GGA-PBEsol gives Ta$_2$NbN$_3$ [#174] (biaxially strained by -1% in the (0001) plane) a strain perpendicular to the (0001) plane of 0.489 %.